{"compound": "a-Si0.95Sr0.05O0.82N0.75", "method": "r2SCAN with HSE06's shift", "remark": "a learned potential made the glass", "calculated Tauc-plot optical bandgap [eV]": 5.12, "n at 633 nm": 1.752}
{"compound": "amorphous Al54Si38B8 oxide", "method": "r2SCAN with HSE06's shift", "remark": "a learned potential made the glass", "calculated Tauc-plot optical bandgap [eV]": 6.24, "n at 633 nm": 1.583}
{"compound": "a-HfO2-Nb2O5-La2O3-Al2O3 (molar ratio 74.2:12.6:6.9:6.3)", "method": "r2SCAN with HSE06's shift", "remark": "a learned potential made the glass", "calculated Tauc-plot optical bandgap [eV]": 4.51, "n at 633 nm": 2.085}
{"compound": "a-Se35Ge27As26S12", "method": "r2SCAN with HSE06's shift", "remark": "a learned potential made the glass; this method failed a lab check: Tauc gap, between like materials", "calculated Tauc-plot optical bandgap [eV]": 1.34}
{"compound": "a-Se40S36As24", "method": "r2SCAN with HSE06's shift", "remark": "a learned potential made the glass; this method failed a lab check: Tauc gap, between like materials", "calculated Tauc-plot optical bandgap [eV]": 1.83}
{"compound": "a-ZrO2-Al2O3-SiO2 (molar ratio 68.9:11.1:20)", "method": "r2SCAN with HSE06's shift", "remark": "a learned potential made the glass", "calculated Tauc-plot optical bandgap [eV]": 5.32, "n at 633 nm": 1.983}
{"compound": "a-Zr0.47Al0.31Hf0.11Y0.11O0.8N0.66", "method": "r2SCAN with HSE06's shift", "remark": "a learned potential made the glass", "calculated Tauc-plot optical bandgap [eV]": 3.41, "n at 633 nm": 2.335}
{"compound": "a-Ge37Se30Si28Sb5", "method": "r2SCAN with HSE06's shift", "remark": "a learned potential made the glass; this method failed a lab check: Tauc gap, between like materials", "calculated Tauc-plot optical bandgap [eV]": 0.822}
{"compound": "a-Al2O3-ZrO2-MgO (molar ratio 40.8:32.4:26.8)", "method": "r2SCAN with HSE06's shift", "remark": "a learned potential made the glass", "calculated Tauc-plot optical bandgap [eV]": 5.50, "n at 633 nm": 1.822}
{"compound": "a-Te51Ge27Se22", "method": "r2SCAN with HSE06's shift", "remark": "a learned potential made the glass; this method failed a lab check: Tauc gap, between like materials", "calculated Tauc-plot optical bandgap [eV]": 0.854}
{"compound": "a-Al2O3-SrO-ZrO2 (22 mol% SrO and 8.5 mol% ZrO2, balance Al2O3)", "method": "r2SCAN with HSE06's shift", "remark": "a learned potential made the glass", "calculated Tauc-plot optical bandgap [eV]": 5.60, "n at 633 nm": 1.696}
{"compound": "amorphous Hf37La31Ta25Si7 oxide", "method": "r2SCAN with HSE06's shift", "remark": "a learned potential made the glass", "calculated Tauc-plot optical bandgap [eV]": 5.12, "n at 633 nm": 2.043}